gas-phase reaction IrCl(PF3)2 → IrCl(PF3) + PF3
functional: PBE0-D3(BJ)
d(Ir-P) to the leaving ligand in the reactant: 2.099 angstrom
cumulative Wiberg-Mayer bond order of the leaving ligand to the remaining fragment: 1.07
relaxed force constant (1/compliance constant) of the scissile bond: 329 N/m
Bader fragment charge of the leaving ligand before dissociation: 0.23 e
ΔE_elec for dissociation into unrelaxed fragments: 302 kJ mol⁻¹